Ca₃Mn₃As₄O₁₆ (space group P2₁/c, monoclinic) / DFT-HSE06 / calculated least direct gap 3.85 eV
AgCuAl2S4 (space group I-42m) / DFT-r2SCAN / electrons per atom (filled shells, Ag 4d) 9.8 / band centre from the valence band top (filled shells, Ag 4d) -3.51 eV / electrons per atom (filled shells, Cu 3d) 9.8 / band centre from the valence band top (filled shells, Cu 3d) -1.39 eV / electrons per atom (filled shells, Al 3p) 1.6 / electrons per atom (filled shells, S 3p) 4.9
Cu₂RuZr₃ (space group P3̄m1, trigonal) / DFT-r2SCAN / states at the Fermi level per eV per atom of its element (Zr 4d) 1.06 / states at the Fermi level per eV per atom of its element (Ru 4d) 0.27 / states at the Fermi level per eV per atom of its element (Cu 3d) 0.19
RhEuTeO₆ (space group P3̄1c, trigonal) / DFT-r2SCAN / nearest neighbours (Te–O) 1.94 Å / nearest neighbours (Rh–O) 2.02 Å / nearest neighbours (Eu–O) 2.38 Å
VRb₃O₂S₂ (space group Fmm2, orthorhombic) / DFT-HSE06 / calculated least direct gap 3.32 eV / calculated band gap with spin-orbit coupling 3.26 eV
WLa₂SrO₇ (space group P2₁/c, monoclinic) / DFT-r2SCAN / field gradient Vzz (Sr) 7.28 ×10²¹ V/m² / field gradient's asymmetry (Sr) 0.28 / quadrupole coupling size (Sr) 53.7 MHz / highest NQR line (Sr) 8.89 MHz / field gradient Vzz (W) -9.61 ×10²¹ V/m² / field gradient's asymmetry (W) 0.46
WAlLaO₆ (space group P312, trigonal) / DFT-r2SCAN / elastic constant (C11) 286 GPa / elastic constant (C12) 131 GPa / elastic constant (C13) 97.5 GPa / elastic constant (C33) 192 GPa / elastic constant (C44) 53.5 GPa / elastic constant (C15) -29.9 GPa
Cu6OF11 (space group P1) / r2SCAN shifted to the HSE06 gap / refractive index at 589 nm (at 49° from b) 2.32 / refractive index at 589 nm (at 23° from c) 2.39 / refractive index at 589 nm (at 38° from a) 2.57
Pd₂MgYAs₂ (space group P6₃/mmc, hexagonal) / DFT-r2SCAN / colour CIELAB (L*) 66 / colour CIELAB (a*) 2 / colour CIELAB (b*) -3 / colour CIELAB (C*) 4
RbLaI4 (space group C2/c) / r2SCAN+rVV10 / electrons per atom (filled shells, Rb 4p) 6.0 / band centre from the valence band top (filled shells, Rb 4p) -9.79 eV / electrons per atom (filled shells, La 5d) 1.7 / electrons per atom (filled shells, La 4f) 0.2 / band centre from the valence band top (filled shells, La 4f) -0.70 eV / electrons per atom (filled shells, I 5p) 5.4
ZrCo4Au (space group F-43m) / DFT-r2SCAN / sizes of spin moments (with spin-orbit coupling, Zr) 0.43 μB / sizes of spin moments (with spin-orbit coupling, Co) 1.78 μB / net spin moment (with spin-orbit coupling) 5.92 μB per formula unit
C₁₈H₄Cl₄N₄S₄ (space group P1̄, triclinic) / r2SCAN+rVV10 / energy above hull 263 meV/atom / cohesive energy 5.35 eV/atom / density 2.00 g/cm³
TbRu2CP (space group Cmcm) / DFT-r2SCAN / volume 14.6 Å³/atom
La₂SbO (space group P4/nmm, tetragonal) / r2SCAN+rVV10 / mean interband ε2 from 800 to 2500 nm 4.9
Cu₃ZrSc (space group C2/m, monoclinic) / DFT-r2SCAN / resistivity times mean free path along worst axis 37.0 ×10⁻¹⁶ Ω m²
GaK₂I₃ (space group Immm, orthorhombic) / r2SCAN+rVV10 / nearest neighbours (Ga–I) 3.33 Å / nearest neighbours (K–I) 3.43 Å